Computed values

- elementary step Al(CH3)3(ads) + ZrF4(ads) → Al(CH3)3F(ads) + ZrF3(ads) on Al-terminated D0_23 ZrAl3(110): rev-vdW-DF2 (remark: the barrier may be too low, as DFT didn't follow the whole path) zirconium-fluorine distance in the activated complex (bond being broken) 2.19 Å, forming Al-F bond distance at the TS 2.66 Å, abs(ν_imag) at the TS, rigid slab 76 cm⁻¹, net Bader charge of the adsorbate at the transition state -1.13 e, E_ZPE(TS) − E_ZPE(IS) 0.00 eV